Simulation summary

Calculations on SnZrRu2 in Fm-3m (share: 10) with HSE06 with 10% exact exchange yield a band gap calculated using HSE06 with 10% Hartree–Fock exchange of 0.07 eV.